Simulation summary

NbMo2 (space group Fmmm)
functional: PET-MAD-S 1.6 (machine-learned potential)
G_Hill: 76.98 GPa
Hill Young's modulus E_H: 199.1 GPa
Poisson's ratio (Voigt–Reuss–Hill average): 0.293
longitudinal sound velocity v_l (polycrystalline): 5.238 km/s
v_t (polycrystal): 2.834 km/s
elastic Debye temperature θ_D: 370.2 K

K2O6BrCl (space group R3m)
functional: PBEsol
elastic Debye temperature θ_D: 252.3 K